First-principles data

L12 MgPt3 | DFT (r2SCAN) | total magnetic moment per atom: 0.0 μB per atom
double perovskite Sr2ScTaO6 (P21/c) | DFT (r2SCAN) | total magnetic moment per atom: 0.0 μB per atom
CoPd5P (P4/mmm) | DFT (r2SCAN) | total magnetic moment per atom: 0.4 μB per atom
Y2NbB4N (P63/mmc) | DFT (r2SCAN) | total magnetic moment per atom: 0.0 μB per atom
Ba2MnF6 (Fm-3m) | DFT (PBE) | total magnetic moment per atom: 0.0 μB per atom
Na3RhTe6 (R-3c) | r²SCAN+rVV10 | total magnetic moment per atom: 0.0 μB per atom
chalcopyrite copper aluminum sulfide | hybrid DFT (HSE06) | total magnetic moment per atom: 0.0 μB per atom
Ba2FeGe2O7 (P-421m) | r²SCAN+U | total magnetic moment per atom: 0.0 μB per atom
ScCuSi (P63mc) | DFT (r2SCAN) | total magnetic moment per atom: 0.0 μB per atom
rhombohedral scandium trifluoride (R-3c) | DFT (r2SCAN) | total magnetic moment per atom: 0.0 μB per atom
LaGa6 (P4/nbm) | DFT (r2SCAN) | total magnetic moment per atom: 0.0 μB per atom
LuYAu (Pnma) | DFT (r2SCAN) | total magnetic moment per atom: 0.0 μB per atom
Cr2VSe3 (P63/mcm) | DFT (r2SCAN) | total magnetic moment per atom: 0.0 μB per atom
(SCl2)(POCl3) (P-1) | r²SCAN+D4 | total magnetic moment per atom: 0.0 μB per atom
layered lithium iron(III) oxide | r²SCAN+U | total magnetic moment per atom: 0.0 μB per atom
EuSc3O5 (Cmcm) | DFT (r2SCAN) | total magnetic moment per atom: 0.0 μB per atom
NaHg2TaBr6 (Fm-3m) | r²SCAN+rVV10 | total magnetic moment per atom: 0.0 μB per atom
KNi2Be4As2 (P4/mmm) | DFT (PBEsol) | total magnetic moment per atom: 0.0 μB per atom
cobalt diiodide (I-43m) | r²SCAN+U | total magnetic moment per atom: 0.0 μB per atom
RbF·2H2O (I4mm) | r²SCAN+rVV10 | total magnetic moment per atom: 0.0 μB per atom
CuAl2PN4 (P-42m) | r²SCANh | total magnetic moment per atom: 0.0 μB per atom
Ra2MnO4 (Fmm2) | r²SCAN+rVV10 | total magnetic moment per atom: 0.0 μB per atom
KLu2F7 (Cmmm) | DFT (PBE) | total magnetic moment per atom: 0.0 μB per atom
Bi2InO6 (P42/mnm) | DFT (r2SCAN) | total magnetic moment per atom: 0.0 μB per atom